DFT results

uncovered Co(0001) surface, reaction MoCl5 → MoCl4* + Cl* (dissociative adsorption), in-plane supercell area 0.84 nm² by rev-vdW-DF2//r2SCAN+rVV10 (remark: not checked against measurements; its electronic state is in doubt) => energy change on going from the separated reactants to the product -4.32 eV
dissociation of adsorbed SiH3 into adsorbed SiH2 and H on Ir(111) by RPBE//rev-vdW-DF2 (remark: not checked against measurements) => surface reaction energy ΔE, each adsorbate in its own cell -0.97 eV
dissociation of adsorbed AlH2Cl into adsorbed AlHCl and H on Mo(110) by RPBE//rev-vdW-DF2 (remark: this method puts whole depositions too far uphill) => surface reaction energy ΔE, each adsorbate in its own cell -0.25 eV
otherwise clean mixed-dimer InP(001)-(2×4) surface, reaction C2H5* + H* → C2H6(g) (recombinative desorption) at the two atoms of one dimer (In-C2H5 and P-H), in-plane supercell area 2.77 nm² by RPBE//r2SCAN+rVV10 (remark: not checked against measurements; the surface rearranged as it relaxed) => reaction energy to the separated products -0.49 eV, reaction energy to the adsorbed products, before desorption -0.39 eV, product desorption energy -0.10 eV